We ran LDA on CaCd2MgO4 [Cmmm] (remark: doubtful: it includes the strain energy of another functional's geometry) and found that its mixing energy relative to CaMg3O4 and CaCd3O4 in the Cmmm structure is 18.26 meV per atom.
When NaAgPtBr6 [P312] is calculated with PBEsol, the formation energy is -0.68 eV atom⁻¹.